DFT results

crystal & symmetry & functional & magnetization M [μB per atom] \\
\hline
Fe$_{3}$Pt$_{2}$Pd & P4/mmm & HSE06 & 1.8 \\